First-principles data

1. InAl2BN4 in #111, -2% uniaxial strain parallel to [001]: PET-MAD-S 1.6 (machine-learned potential) strain energy per atom 2.726 meV per atom, uniaxial stress σ (positive in tension) -4.138 GPa
2. YNiSb in F-43m, +3.6% biaxial strain in the (001) plane, other dimensions held: PET-OMAD-S (machine-learned potential) strain energy per atom 36.31 meV per atom, mean biaxial stress (tension positive) 7.221 GPa
3. InP, +1% uniaxial strain parallel to [111]: PET-OMat-S+D3(BJ) (machine-learned potential) strain energy per atom 0.747 meV per atom, uniaxial stress σ (positive in tension) 0.978 GPa
4. macedonite (PbTiO3), ε_biax = -0.8% in the (001) plane: GGA-PBEsol strain energy per atom 0.449 meV per atom, mean biaxial stress (tension positive) -0.706 GPa
5. B1 TiC, -0.5% uniaxial strain parallel to [111]: MEAM (force field) strain energy per atom 0.279 meV per atom, uniaxial stress σ (positive in tension) -1.654 GPa
6. cubic BP, ε_biax = +3% in the (001) plane: r²SCAN strain energy per atom 24.86 meV per atom, mean biaxial stress (tension positive) 10.95 GPa
7. AlBN2 in #156, -1.5% uniaxial strain parallel to [1-100]: PET-OMat-S (machine-learned potential) strain energy per atom 2.041 meV per atom, uniaxial stress σ (positive in tension) -5.247 GPa
8. BeZnS2 in #160, +0.5% uniaxial strain parallel to [0001]: PET-MAD-S 1.6 (machine-learned potential) strain energy per atom 0.209 meV per atom, uniaxial stress σ (positive in tension) 0.798 GPa
9. rock-salt SrS, sheared by +4.5% between the [001] and [110] axes: CHGNet 0.3.0 (machine-learned potential) strain energy per atom 1.991 meV per atom, shear component of the stress tensor 0.508 GPa
10. Ruddlesden-Popper Ba2SnO4, +1.6% uniaxial strain parallel to [001]: PET-OMat-S (machine-learned potential) strain energy per atom 1.811 meV per atom, uniaxial stress σ (positive in tension) 2.063 GPa
11. CuAu-ordered GaAlAs2, -1.2% uniaxial strain parallel to [001]: SevenNet-l3i5 (machine-learned potential) strain energy per atom 0.555 meV per atom, uniaxial stress σ (positive in tension) -0.616 GPa
12. AlN, +2.4% [1-100] uniaxial strain, lateral dimensions fixed: GGA-PBEsol strain energy per atom 6.898 meV per atom, uniaxial stress σ (positive in tension) 8.803 GPa
13. zinc-blende ZnSe in F-43m, +2% biaxial strain in the (111) plane: Stillinger-Weber (force field) strain energy per atom 6.613 meV per atom, mean biaxial stress (tension positive) 2.387 GPa
14. CdZnS2 in #115, ε_biax = -1.2% in the (001) plane: PET-OMAD-S+D3(BJ) (machine-learned potential) strain energy per atom 1.250 meV per atom, mean biaxial stress (tension positive) -0.798 GPa
15. full-Heusler LiPd2Ge, -2% uniaxial strain parallel to [001]: PET-MAD-S 1.6 (machine-learned potential) strain energy per atom -0.105 meV per atom, uniaxial stress σ (positive in tension) 0.086 GPa
16. InAlPAs in P3m1, +1.5% biaxial strain in the (0001) plane: PET-MAD-S 1.6+D3(BJ) (machine-learned potential) strain energy per atom 5.053 meV per atom, mean biaxial stress (tension positive) 2.212 GPa
17. half-Heusler HfPtGe, +2% biaxial (110) strain at constant perpendicular cell length: MACE-MPA-0 (machine-learned potential) strain energy per atom 16.63 meV per atom, mean biaxial stress (tension positive) 6.438 GPa
18. In2AlN3 in #164, -1.2% uniaxial strain parallel to [0001]: PET-MAD-S 1.6 (machine-learned potential) strain energy per atom 2.113 meV per atom, uniaxial stress σ (positive in tension) -5.053 GPa
19. rock-salt PbTe, ε_biax = +1% in the (001) plane: PET-OMat-S (machine-learned potential) strain energy per atom 2.145 meV per atom, mean biaxial stress (tension positive) 0.945 GPa
20. body-centered cubic Rb, ε_biax = -0.8% in the (001) plane: GGA-PBEsol (remark: doubtful: the k-mesh, or the interpolation on it, may be too coarse) strain energy per atom -0.251 meV per atom, mean biaxial stress (tension positive) 0.021 GPa
21. 3C-SiC in F-43m, +4.5% uniaxial strain along [111]: Vashishta (force field) strain energy per atom 21.77 meV per atom, uniaxial stress σ (positive in tension) 15.45 GPa
22. CrB-type NbB, +1% uniaxial strain parallel to [010]: SevenNet-0 (machine-learned potential) strain energy per atom 0.814 meV per atom, uniaxial stress σ (positive in tension) 2.258 GPa
23. Ti in P6/mmm, -1% biaxial strain in the (0001) plane: PET-OMat-S (machine-learned potential) strain energy per atom 3.005 meV per atom, mean biaxial stress (tension positive) -2.870 GPa
24. cristobalite-type BPO4 in I-4, +0.5% biaxial strain in the (110) plane: r²SCAN strain energy per atom 0.112 meV per atom, mean biaxial stress (tension positive) 0.926 GPa
25. AlB2N2P in P3m1, +1.5% biaxial strain in the (0001) plane: PET-OMat-S (machine-learned potential) strain energy per atom 5.907 meV per atom, mean biaxial stress (tension positive) 6.363 GPa
26. SnSi3 in P-4m2, -0.75% biaxial strain in the (001) plane: GFN1-xTB (tight binding) strain energy per atom 0.862 meV per atom, mean biaxial stress (tension positive) -0.754 GPa
27. CaC2-type BaO2, ε_biax = +1.2% in the (001) plane: GGA-PBE strain energy per atom 2.147 meV per atom, mean biaxial stress (tension positive) 1.780 GPa
28. ScInAlN3 in #156, +3% uniaxial strain parallel to [0001]: LDA strain energy per atom 11.79 meV per atom, uniaxial stress σ (positive in tension) 12.47 GPa
29. α-Sn, ε_biax = +2.4% in the (111) plane: SevenNet-l3i5 (machine-learned potential) strain energy per atom 3.782 meV per atom, mean biaxial stress (tension positive) 0.717 GPa
30. 2H-SnS2 in #164, ε_biax = +0.75% in the (0001) plane: MACE-MPA-0+D3(BJ) (machine-learned potential) strain energy per atom 1.397 meV per atom, mean biaxial stress (tension positive) 1.316 GPa
31. BeTe in F-43m, +3.6% biaxial strain in the (110) plane, other dimensions held: SCAN strain energy per atom 25.31 meV per atom, mean biaxial stress (tension positive) 4.672 GPa
32. MgCNi3 in #221, ε_biax = -3% in the (001) plane: MACE-MPA-0 (machine-learned potential) strain energy per atom 23.16 meV per atom, mean biaxial stress (tension positive) -11.63 GPa